Relaxed structures from a DFT study of Al(N(CH3)2)2 adsorbed on Al-terminated θ-CuAl2(001) precovered with 13.7 O per nm²

They can include metastable forms and reference structures, such as a clean host or a free molecule. Learned potentials proposed many of the starting structures, and made any amorphous part.

A slab (Al65C4Cu24H12N2O20), relaxed in rev-vdW-DF2 with the first 48 atoms held:
127
Lattice="12.0884 0 0 0 12.0884 0 0 0 25" pbc="T T F"
Al 3.979 0.957 6
Al 10.023 0.957 6
Al 0.957 2.065 6
Al 7.001 2.065 6
Al 5.088 3.979 6
Al 11.132 3.979 6
Al 2.065 5.088 6
Al 8.11 5.088 6
Al 3.979 7.001 6
Al 10.023 7.001 6
Al 0.957 8.11 6
Al 7.001 8.11 6
Al 5.088 10.023 6
Al 11.132 10.023 6
Al 2.065 11.132 6
Al 8.11 11.132 6
Cu 0 0 7.218
Cu 6.044 0 7.218
Cu 3.022 3.022 7.218
Cu 9.066 3.022 7.218
Cu 0 6.044 7.218
Cu 6.044 6.044 7.218
Cu 3.022 9.066 7.218
Cu 9.066 9.066 7.218
Al 2.065 0.957 8.435
Al 8.11 0.957 8.435
Al 5.088 2.065 8.435
Al 11.132 2.065 8.435
Al 0.957 3.979 8.435
Al 7.001 3.979 8.435
Al 3.979 5.088 8.435
Al 10.023 5.088 8.435
Al 2.065 7.001 8.435
Al 8.11 7.001 8.435
Al 5.088 8.11 8.435
Al 11.132 8.11 8.435
Al 0.957 10.023 8.435
Al 7.001 10.023 8.435
Al 3.979 11.132 8.435
Al 10.023 11.132 8.435
Cu 0 0 9.653
Cu 6.044 0 9.653
Cu 3.022 3.022 9.653
Cu 9.066 3.022 9.653
Cu 0 6.044 9.653
Cu 6.044 6.044 9.653
Cu 3.022 9.066 9.653
Cu 9.066 9.066 9.653
Al 5.095 9.924 10.741
Al 3.96 0.972 10.822
Al 0.901 2.082 10.799
Al 4.989 3.912 10.835
Al 11.081 4.048 10.836
Al 4.004 7.018 10.816
Al 10.057 7.032 10.833
Al 11.15 10.051 10.813
Al 10.077 0.985 10.866
Al 2.01 5.062 10.923
Al 8.146 5.058 10.865
Al 8.128 11.092 10.882
Al 7.037 2.03 11.001
Al 1.018 8.059 10.992
Al 2.052 11.016 11.038
Al 7.121 8.02 11.057
Cu 6.097 5.875 12.028
Cu 12.017 6.069 12.006
Cu 6.042 11.95 11.999
Cu 0.008 12.069 12.006
Cu 2.905 2.996 12.069
Cu 3.111 8.982 12.079
Cu 8.964 2.974 12.158
Cu 9.058 9.031 12.162
Al 1.924 0.94 13.292
Al 10.968 4.631 13.713
Al 4.404 7.346 13.707
O 10.362 9.037 13.737
Al 11.157 1.418 13.752
O 10.3 2.981 13.78
Al 4.287 4.15 13.813
O 5.123 5.724 13.754
Al 4.397 10.107 13.811
O 5.35 11.588 13.767
Al 11.12 7.437 13.884
Al 11.265 10.596 13.852
Al 7.193 2.845 14.078
Al 1.6 3.439 14.14
O 5.497 8.711 14.16
O 5.351 2.765 14.329
Al 7.29 8.795 14.255
O 0.716 1.894 14.402
O 10.055 6.005 14.47
Al 8.367 11.9 14.483
O 10.158 12.081 14.454
O 3.168 0.76 14.573
O 0.422 4.697 14.642
Al 1.858 8.941 14.598
O 0.664 10.227 14.646
Al 5.115 0.984 14.706
O 7.295 1.171 14.736
Al 1.671 6.067 14.737
O 2.948 7.344 14.745
Al 8.32 5.844 14.76
O 7.846 10.329 14.803
O 7.751 4.26 14.892
O 2.843 4.569 14.86
O 0.546 7.498 14.864
O 7.686 7.356 15.093
O 3.264 10.083 15.236
Al 3.023 11.701 15.976
N 4.787 0.389 16.519
H 5.966 10.704 16.491
H 3.877 2.271 16.97
H 1.526 1.822 17.171
C 5.736 11.543 17.159
H 0.016 0.891 17.275
N 1.801 11.817 17.286
C 4.559 1.54 17.431
H 6.683 12.054 17.404
H 0.146 10.483 17.486
C 1.071 0.931 17.628
H 5.511 2.053 17.648
H 1.757 9.73 17.623
C 1.179 10.638 17.86
H 5.308 11.149 18.097
H 4.11 1.201 18.379
H 1.039 1.093 18.726
H 1.127 10.711 18.965

A slab (Al64Cu24O20), relaxed in rev-vdW-DF2 with the first 48 atoms held:
108
Lattice="12.0884 0 0 0 12.0884 0 0 0 25" pbc="T T F"
Al 3.979 0.957 6
Al 10.023 0.957 6
Al 0.957 2.065 6
Al 7.001 2.065 6
Al 5.088 3.979 6
Al 11.132 3.979 6
Al 2.065 5.088 6
Al 8.11 5.088 6
Al 3.979 7.001 6
Al 10.023 7.001 6
Al 0.957 8.11 6
Al 7.001 8.11 6
Al 5.088 10.023 6
Al 11.132 10.023 6
Al 2.065 11.132 6
Al 8.11 11.132 6
Cu 0 0 7.218
Cu 6.044 0 7.218
Cu 3.022 3.022 7.218
Cu 9.066 3.022 7.218
Cu 0 6.044 7.218
Cu 6.044 6.044 7.218
Cu 3.022 9.066 7.218
Cu 9.066 9.066 7.218
Al 2.065 0.957 8.435
Al 8.11 0.957 8.435
Al 5.088 2.065 8.435
Al 11.132 2.065 8.435
Al 0.957 3.979 8.435
Al 7.001 3.979 8.435
Al 3.979 5.088 8.435
Al 10.023 5.088 8.435
Al 2.065 7.001 8.435
Al 8.11 7.001 8.435
Al 5.088 8.11 8.435
Al 11.132 8.11 8.435
Al 0.957 10.023 8.435
Al 7.001 10.023 8.435
Al 3.979 11.132 8.435
Al 10.023 11.132 8.435
Cu 0 0 9.653
Cu 6.044 0 9.653
Cu 3.022 3.022 9.653
Cu 9.066 3.022 9.653
Cu 0 6.044 9.653
Cu 6.044 6.044 9.653
Cu 3.022 9.066 9.653
Cu 9.066 9.066 9.653
Al 3.971 0.978 10.797
Al 5.005 3.979 10.829
Al 11.133 3.986 10.798
Al 3.971 7.022 10.797
Al 5.005 10.024 10.83
Al 11.133 10.031 10.798
Al 10.094 0.974 10.854
Al 8.119 5.065 10.892
Al 10.093 7.018 10.853
Al 8.119 11.109 10.893
Al 0.995 1.986 11.008
Al 7.027 2.052 10.951
Al 2.033 5.007 10.995
Al 0.995 8.03 11.01
Al 7.027 8.096 10.953
Al 2.034 11.05 10.995
Cu 6.082 5.986 12.041
Cu 12.065 5.963 12.026
Cu 6.083 12.031 12.042
Cu 12.068 12.007 12.027
Cu 3.037 2.947 12.058
Cu 8.994 2.973 12.118
Cu 3.037 8.99 12.058
Cu 8.995 9.017 12.119
Al 4.252 1.45 13.728
O 10.238 2.893 13.736
O 5.043 5.904 13.738
Al 4.252 7.494 13.729
O 10.239 8.937 13.736
O 5.044 11.949 13.738
Al 11.01 1.293 13.789
Al 4.271 4.309 13.772
Al 11.028 4.485 13.752
Al 11.01 7.336 13.789
Al 4.272 10.353 13.771
Al 11.029 10.528 13.752
Al 7.08 2.828 14.265
O 5.283 2.862 14.26
O 5.283 8.906 14.259
Al 7.08 8.872 14.263
O 10.035 5.892 14.413
O 10.036 11.936 14.411
Al 1.665 2.876 14.456
Al 1.571 5.897 14.545
Al 1.665 8.92 14.455
Al 1.57 11.941 14.544
Al 8.278 5.862 14.592
Al 8.277 11.906 14.586
O 2.787 1.297 14.723
O 0.426 1.419 14.742
O 0.441 4.338 14.698
O 2.787 7.341 14.724
O 0.427 7.462 14.742
O 0.441 10.382 14.699
O 7.629 4.336 14.826
O 2.802 4.45 14.773
O 7.63 10.38 14.824
O 2.802 10.495 14.771
O 7.628 1.337 14.863
O 7.627 7.381 14.865
